First-principles data

monoclinic HfO2, tungsten on the hafnium site, spin-polarized, total moment 0 μB at charge state +2 and 1 μB at charge state +1 by DD-r2SCAN (remark: such values missed their lab check) -> Eem for electron capture at q = +2 (vertical, if radiative) 2.47 eV, vertical electron photoionization energy of the defect in charge state +1 4.39 eV